Simulation summary

Q: What does r2SCAN give for polar orthorhombic (space group No. 29) Hf0.5Zr0.5O2 co-substituted with Gd (6.25% of cation sites) and Ti (3.12% of cation sites) plus compensating O-site vacancies (1.56% of O sites) (fully relaxed, single Zr15Hf14Gd2TiO63 SQS) (remark: not checked against measurements)?
A: The mean optical permittivity is 4.86.